Computed values

We ran r2SCAN on 3R-Gd2Co7 and found that its net moment is 0.5 μB per atom. As measured, Gd2Co7 (phase not stated) has a saturation moment per atom of 0.267 μB (4.2 K, crystalline compound).
We ran r²SCAN+rVV10 on La2I3Cl3 in P-6 and found that its net moment is 0.0 μB per atom.
When kosmochlor (NaCrSi2O6) is calculated with r²SCAN+U (remark: the magnetic order is undecided), the net moment is 0.3 μB per atom.
We ran r²SCANh on Mg2CdTe3 in Cc and found that its net moment is 0.0 μB per atom.
When Cu32Hg15BeO64 in I-4 is calculated with r²SCAN+U, the net moment is 0.0 μB per atom.
When Co16Ru47Ge in Cm is calculated with r2SCAN (remark: the magnetic order is undecided), the net moment is 0.0 μB per atom.
When Th2Ru12As7 in P-6 is calculated with r2SCAN, the net moment is 0.0 μB per atom.
We ran r2SCAN on NdIrGe in Pnma (remark: 4f moments left out) and found that its net moment is 0.0 μB per atom.
We ran r²SCAN+rVV10 on CsPI3 in P21/c and found that its net moment is 0.0 μB per atom.
When ordered Cs0.5Na0.5Au in Pnma is calculated with r2SCAN, the net moment is 0.0 μB per atom.
When Zn3BeS4 in I-42m is calculated with HSE06, the net moment is 0.0 μB per atom.
When MnCuZn6 in P4/mmm is calculated with r2SCAN, the net moment is 0.4 μB per atom.
We ran HSE06 on La2CrO6 in C2/c and found that its net moment is 0.0 μB per atom.
When Pd2ZrIn in Fm-3m is calculated with r2SCAN, the net moment is 0.0 μB per atom.
When NbP in I41md is calculated with PBEsol, the net moment is 0.0 μB per atom.
We ran r2SCAN on Mo6Fe3NiN2 in P21 and found that its net moment is 0.7 μB per atom.